First-principles data

crystal, symmetry, theory, remark, formation energy referenced to the P63mc phases of AlN and ScN [meV atom⁻¹]
ScAlN2, Cm, LDA, doubtful: it includes the strain energy of another functional's geometry, 119.5